Simulation summary

PBEsol run on NaMg2AlS4 (I-42m), +1.2% biaxial strain in the (100) plane finished: strain-induced change in total energy = 1.193 meV atom⁻¹, average in-plane normal stress (+ tensile, − compressive) = 0.700 GPa
r2SCAN run on Ti3Zn2Al (P2/m) finished: mean density of states in a window of roughly ±0.4 eV centred on EF = 0.879 states/eV per atom, highest phonon frequency at q = 0 for the cell used in the calculation = 353.3 cm⁻¹
LDA run on ZnSc2O (R3m) (remark: doubtful: it includes the strain energy of another functional's geometry) finished: formation energy = -1.74 eV per atom
MACE-MPA-0 (machine-learned potential) run on TaMoCo6 (P4/mmm) finished: elastic stiffness constant C44 = 148.5 GPa, Poisson's ratio (Voigt–Reuss–Hill average) = 0.274, longitudinal wave speed cL in a polycrystal = 5.957 km s⁻¹, polycrystalline shear wave velocity = 3.324 km s⁻¹, Debye temperature from elastic constants = 482.7 K